[r2SCAN] tetragonal AlFeMn(100) surface (P4/nmm), 7.0 Å slab: work function = 3.64 eV
[r2SCAN] tetragonal NbZr2HfN4 (P4/mmm), Ti on the Zr site (TiZr), 1-in-8 replacement: substitution energy = 0.16 eV
[HSE06] hexagonal NiIr2Ti3Si3 (P-62m): density of states within about 0.4 eV of the Fermi level = 0.475 states/eV per atom
[r2SCAN+rVV10] rhombohedral Ca2SbAt (R-3m), S on the At site (SAt), 1-in-7 replacement: computed widest gap near the Fermi level = 1.279 eV, computed gap between filled and empty levels = 0.000 eV